Simulation summary

PBEsol on HSE06 geometries run on bixbyite In2O3 in #206, complex formed by a native O interstitial and Mo at the In position, charge 0, spin 1/2, on the In site with 6 O at a mean 2.19 Å, about C1 symmetry, nucleus: In with 6 O at 2.09 to 2.20 Å, 3.89 Å from the atom with the most spin (remark: the isotropic part lacks core polarization) finished: Fermi contact hyperfine parameter a of ¹¹⁵In = 149 MHz, anisotropic ¹¹⁵In hyperfine interaction constant b (A∥ = a + 2b) = 1.58 MHz
r2SCAN on HSE06 geometries run on zinc-blende InP in #216, In on the P site, charge +2, spin 1, about C3v symmetry, nucleus: In with 3 P at 2.52 to 2.55 Å and 1 In at 2.85 Å, 2.85 Å from the atom with the most spin, mean of 3 alike (remark: the ground state is unsure; the isotropic part lacks core polarization; in a test radical the isotropic part was over 25% off the all-electron value) finished: Fermi contact hyperfine parameter a of ¹¹⁵In = 55.4 MHz, anisotropic ¹¹⁵In hyperfine interaction constant b (A∥ = a + 2b) = 44.3 MHz